Formula  Space group  System  Method  Remark  E_surf [J/m²]
MgMn2Zn  F-43m  (111) surface  DFT-r2SCAN  -  1.41
Re4FeAlB2  P-6m2  (10-10) surface  DFT-r2SCAN  -  2.55
Na12Mg2W3O17  P-1, #2  (011) surface plane  r²SCAN+rVV10  -  0.82
NiPd6Sb  P4/nmm, #129  (001) surface plane  DFT-r2SCAN  -  1.33
Bi2Mg10Te7  C2, #5  (023) surface plane  r²SCAN+rVV10  -  0.48
K3NaAg4(NO3)4F4  Pm, #6  (010) surface plane  DFT-r2SCAN  -  0.17
FeZn  P4/mmm, #123  (001) surface plane  DFT-r2SCAN  -  1.96
Pd2TiO6  Cmmm  (110) surface  DFT-r2SCAN  -  1.40
NbNiSi  Cmcm  (110) surface  DFT-r2SCAN  -  2.61
Mn2Fe5  P-1, #2  (12-1) surface plane  DFT-r2SCAN  -  2.15
KTlHg2Te4  I-42m, #121  (310) surface plane  r²SCAN+rVV10  perhaps lowered by a distortion  0.17
CoNi4Pt  Cmmm, #65  (131) surface plane  DFT-r2SCAN  -  1.97
MgB12H9  C2  (110) surface  DFT-r2SCAN  may be polar  0.61
TiMo6Mn  R-3m  (13-41) surface  DFT-PBEsol  -  3.30
Rb3SbTe4  Pnma, #62  (110) surface plane  r²SCAN+rVV10  perhaps lowered by a distortion  0.28
SiBr  P-3m1, #164  (0001) surface plane  DFT-r2SCAN  -  0.03
MnRu3  Pmmn  (211) surface  DFT-r2SCAN  -  2.67
Ru2WReO8  Pnn2  (010) surface  DFT-r2SCAN  -  1.65
MgBe8C3N2  P-3m1  (01-12) surface  DFT-r2SCAN  -  1.37
Co5AlSi2  P4/mmm, #123  (112) surface plane  DFT-r2SCAN  -  2.02
HfZrO4  P-4m2, #115  (101) surface plane  DFT-r2SCAN  -  1.31
NaNiO2  P3121, #152  (11-22) surface plane  DFT-r2SCAN  may be polar  0.90
La5Ni2  C2/c, #15  (201) surface plane, no spin  DFT-r2SCAN  perhaps lowered by a distortion  0.83
Nb6NiAl  Pm-3, #200  (221) surface plane  DFT-r2SCAN  -  2.26
FeTh2N4  I4/mmm, #139  (103) surface plane  DFT-PBEsol  -  1.46
Mo2Si  I4/mcm, #140  (111) surface plane  DFT-r2SCAN  -  2.59
PaTiN3  Pnma, #62  (100) surface plane  DFT-r2SCAN  -  1.36
Fe9Ni2Pt5  P4/mmm, #123  (221) surface plane  DFT-r2SCAN  -  2.03
NbTc2  I4/mmm, #139  (103) surface plane  DFT-r2SCAN  -  2.59
MnCoSi2  P21, #4  (012) surface plane  DFT-r2SCAN  -  1.92
Cs2XeF6  Cmce, #64  (310) surface plane  DFT-r2SCAN  perhaps lowered by a distortion  0.13
Ca3Y3Ni4Al6O24  R-3c, #167  (11-20) surface plane  DFT-r2SCAN  -  1.54